Computed values

According to r²SCAN on HSE06 geometries, an oxygen divacancy in baddeleyite-type HfO2 (charge -1, spin 1/2, on the O site with 4 Hf at a mean 2.20 Å and the O site with 4 Hf at a mean 2.20 Å, about Ci symmetry) has a net spin on all the Hf atoms of 0.75 electrons and a net spin on all the O atoms of 0.25 electrons.